Computed values

Q: What does r²SCAN shifted to the HSE06 gap give for Fr2CaH4 (I4/mmm)?
A: The ordinary refractive index at 589 nm is 1.85 and the n_c(589 nm) is 1.84.

Q: What does r²SCAN shifted to the HSE06 gap + spin-orbit coupling give for CsRb3Ag2Bi2 (Pm)?
A: The 589 nm refractive index along an indicatrix axis inclined at 33° to a is 2.96, the n_b(589 nm) is 3.96 and the principal index of refraction at λ = 589 nm with vibration direction 49° from c is 4.54.

Q: What does r²SCAN+U shifted to the HSE06 gap give for CuMnSbO₆ (P4₂nm, no. 102)?
A: The ordinary refractive index at 589 nm is 3.47 and the n_c(589 nm) is 3.27.

Task: estimate the r²SCAN+U shifted to the HSE06 gap result for RbPb2CeCl8 (P2/m).
Answer: principal index of refraction at λ = 589 nm with vibration direction 36° from c 1.71, 589 nm refractive index along an indicatrix axis inclined at 36° to a 1.75 and n_b(589 nm) 1.77

Q: What does r²SCAN+rVV10 shifted to the HSE06 gap give for Rb2Zn2AsP (P-6m2)?
A: The ordinary refractive index at 589 nm is 3.44 and the n_c(589 nm) is 2.33.

Task: estimate the r²SCAN+rVV10 shifted to the HSE06 gap result for C₁₂H₁₇IO₃ (P2₁, no. 4).
Answer: index of refraction at 589 nm approximately perpendicular to the bc-plane 1.64, n_b(589 nm) 1.67 and principal index of refraction at λ = 589 nm with vibration direction 7° from c 1.78

Task: estimate the r²SCAN shifted to the HSE06 gap result for Li5MnN4 (Pmmn).
Answer: refractive index n_a at 589 nm 3.04, n_b(589 nm) 3.03 and n_c(589 nm) 2.97

Task: estimate the r²SCAN shifted to the HSE06 gap result for scheelite-type KTcO4 (I41/a).
Answer: ordinary refractive index at 589 nm 1.98 and n_c(589 nm) 1.97